Calculated properties

crystal & space group & system & functional & remark & result \\
\hline
KCdSbCl6 & P312, trigonal & under biaxial strain of -1% in the (0001) plane & HISS+SOC & - & lowest optical phonon at the zone centre (negative if imaginary) 18.07 cm⁻¹ \\
Mg3CdSe4 & R-3m & - & PBEsol & - & lowest optical phonon at the zone centre (negative if imaginary) 63.25 cm⁻¹; mean electronic relative permittivity 7.677; mean lattice thermal conductivity at 300 K 2.208 W/(m K); lattice thermal conductivity across the c axis at 300 K 2.253 W/(m K); lattice thermal conductivity along the c axis at 300 K 2.118 W/(m K); mean lattice thermal conductivity at 300 K with a single isotope of each element 2.232 W/(m K) \\
NaCuC2 & P4/mmm & +1% biaxial strain in the (110) plane & PBEsol & - & lowest optical phonon at the zone centre (negative if imaginary) 92.95 cm⁻¹ \\
Ni7Ge & Fm-3m, cubic & (001) biaxial strain, ε_∥ = +3.6%, ε_⊥ = 0 & r2SCAN & - & lowest optical phonon at the zone centre (negative if imaginary) 106.8 cm⁻¹ \\
IrSbP & P21/c, monoclinic & under biaxial strain of +1.5% in the (001) plane & PBEsol & - & lowest optical phonon at the zone centre (negative if imaginary) 96.04 cm⁻¹ \\
LiRh2Ga & Fm-3m, cubic & - & r2SCAN & - & lowest optical phonon at the zone centre (negative if imaginary) 164.6 cm⁻¹ \\
TlF & P4/nmm & at 1 GPa & rVV10 & - & lowest optical phonon at the zone centre (negative if imaginary) 40.21 cm⁻¹ \\
TiZr2S2Se4 & C2/m, monoclinic & under biaxial strain of +2.25% in the (010) plane & r²SCAN+D3(BJ) & - & lowest optical phonon at the zone centre (negative if imaginary) -53.68 cm⁻¹ \\
Au2CdSnS4 & I-42m & - & PET-OMAD-S (machine-learned potential) & - & lowest optical phonon at the zone centre (negative if imaginary) -35.02 cm⁻¹ \\
Sr2Sn & Fm-3m, cubic & - & LDA & - & lowest optical phonon at the zone centre (negative if imaginary) 111.6 cm⁻¹ \\
Ti4GaIn & P-6m2 & - & PBEsol & - & lowest optical phonon at the zone centre (negative if imaginary) 68.03 cm⁻¹ \\
ZnSn5 & Cmmm, orthorhombic & - & LDA & doubtful: it relaxed to a cell whose proportions differ from the given one's by over 8% & lowest optical phonon at the zone centre (negative if imaginary) -39.65 cm⁻¹ \\